DFT results

## cubic SnRh₆Sb in Fm-3m
r²SCAN results
Δ_SC: 0.12 meV
relative variation of the superconducting energy gap Δ: 73 %
London penetration depth λ_L: 62 nm
coherence length: 380 nm
Sommerfeld constant γ including the electron-phonon factor (1 + λ): 23 mJ/(K² mol of formula units)
total DOS at the Fermi level (both spins): 0.85 per eV per atom

## cubic potassium fluoride in Fm-3m
r²SCAN results
rms vibrational amplitude of potassium along a single axis at T = 0 K: 0.060 Å
rms vibrational amplitude of fluorine along a single axis at T = 0 K: 0.072 Å